La₇CrNb₂₄O₇₂ in No. 1 by HSE06 -> theoretical energy band gap 3.6 eV
Ba₂PbB₆O₁₂ in No. 148 by r²SCAN -> theoretical energy band gap 4.5 eV